First-principles data

crystal	system	functional	remark	min E_seg vs. substitutional solute in bulk RhAl (E_seg < 0: segregation favored) [eV]
Ag substituting for Al at the Σ5 (310)[001] symmetric tilt grain boundary in CsCl-type RhAl	one solute atom per 0.84 nm²	DFT-r2SCAN	not checked against measurements	-0.61